Calculated properties

| compound | symmetry | case | functional | remark | result |
|---|---|---|---|---|---|
| GdNi₄As₂(100) slab | P4₂/mnm | 3.6-Å-thick slab | DFT-PBEsol | - | E_surf 1.79 J/m2 |
| Cd₅Sn₃Se₈ | R3̄m | neutral Sn vacancy defect (VSn), simulation box of 32 atoms | DFT (LDA) | - | density of states within about 0.4 eV of the Fermi energy 0.223 states/eV per atom |
| Ta2VO6 | P42/mnm | Si substituting for O (site 1 of 2), 1 in 24 | PBEsol+DMFT | not the ground state | largest screened d-shell local moment in the paramagnetic phase 2.884 μ_B; max. instantaneous d moment 2.988 μ_B |
| CuCN₂ | Cmcm | - | rev-vdW-DF2 | doubtful | density of states within about 0.4 eV of the Fermi energy 0.349 states/eV per atom |
| CuIn₂S₂Se₂ | C2 | neutral Se vacancy defect (VSe), 35-atom simulation cell, with respect to the elemental phases | BEEF-vdW | doubtful: it includes the strain energy of another functional's geometry | E_form 0.82 eV |
| BiInO3 | Pnma | (001) surface, 8.4 Å film | DFT-PBEsol | - | theoretical lowest direct band-gap energy E_dir 2.413 eV |
| Co7NiCu4 | P3m1 | - | EAM (force field) | - | Voigt–Reuss–Hill shear modulus 62.48 GPa; Hill-averaged Young's modulus 165.1 GPa; elastic modulus C11 246.2 GPa; elastic modulus C12 130.7 GPa; elastic modulus C13 85.25 GPa; elastic modulus C33 289.8 GPa |
| Co₂AlSi₂ | P3̄m1 | Si-site Na (NaSi), 16.7% Na substitution | DFT (r2SCAN) | - | density of states within about 0.4 eV of the Fermi energy 0.547 states/eV per atom |